First-principles data

crystal & functional & remark & dielectric film density [g cm⁻³] & ε$_∞$ of the gate dielectric \\
\hline
GaN covered by a-Ga$_{0.9}$Ca$_{0.1}$O$_{1.45}$ & r²SCAN & a learned potential made the glass & 4.794 & 3.348 \\